DFT results

Crystal	Space group	Case	Theory	Remark	Photon energy at which absorption reaches 1 per μm [eV]
NaB₃Se₅	Pna2₁	gap: HSE06, wavelength: 589, thickness: 500	r²SCAN with independent particles and HSE06's gap, where absorption reaches 1 per μm	by direct transitions alone, 0.10 eV above the indirect gap	3.30
Cu₄LiB₉C₁₂N₉I₅	P1	gap: HSE06, wavelength: 589, thickness: 500	r²SCAN+rVV10 with independent particles and HSE06's gap, where absorption reaches 1 per μm	-	0.93
RhFeLa₂O₆	P2₁/c	-	r²SCAN+U with independent particles and r²SCAN+U's gap, where absorption reaches 1 per μm	by direct transitions alone, 0.14 eV above the indirect gap	1.66
In2GaSiS3	P-3m1	-	r²SCAN with independent particles and HSE06's gap, where absorption reaches 1 per μm	-	1.76
LaInW2O8	I-4	-	r²SCAN with independent particles and HSE06's gap, where absorption reaches 1 per μm	by direct transitions alone, 0.20 eV above the indirect gap	2.57
titanium dioxide	Pbcn	-	r²SCAN with independent particles and HSE06's gap, where absorption reaches 1 per μm	-	4.05
GeS	Cmcm	gap: HSE06, wavelength: 589, thickness: 500	r²SCAN+D4 with independent particles and HSE06's gap, where absorption reaches 1 per μm	by direct transitions alone, 0.16 eV above the indirect gap	0.86
In₂CuSe₃Cl	Cm	-	r²SCAN with independent particles and HSE06's gap, where absorption reaches 1 per μm	-	1.34
mercurous molybdate	P2/c	-	r²SCAN with independent particles and HSE06's gap, where absorption reaches 1 per μm	by direct transitions alone, 0.52 eV above the indirect gap	3.50
AlGaSb₂	P4̄m2	-	r²SCAN+rVV10 with independent particles and HSE06's gap, where absorption reaches 1 per μm	by direct transitions alone, 0.22 eV above the indirect gap	1.32
Ni7O8	Fm-3m	gap: G0W0, wavelength: 589, thickness: 500	r²SCAN with independent particles and G0W0's gap, where absorption reaches 1 per μm	-	2.09
HfRb₂O₃	P2₁	gap: HSE06, wavelength: 470, thickness: 500	r²SCAN with independent particles and HSE06's gap, where absorption reaches 1 per μm	0.70 eV above the gap	5.22
RbKAuSb	Pmmn	-	r²SCAN+rVV10 with independent particles and HSE06's gap, where absorption reaches 1 per μm	0.37 eV above the gap	1.91
In₄ZnMgGe₂N₈	Pm	gap: own, wavelength: 589, thickness: 500	r²SCAN with independent particles and r²SCANh's gap, where absorption reaches 1 per μm	-	1.89
MoTiLaSrO₆	Pc	-	r²SCAN+U with independent particles and r²SCAN+U's gap, where absorption reaches 1 per μm	by direct transitions alone, 0.50 eV above the indirect gap	2.28
MoNb₃Na₃Te₈	P6₃/mmc	-	r²SCAN+rVV10 with independent particles and HSE06's gap, where absorption reaches 1 per μm	-	1.22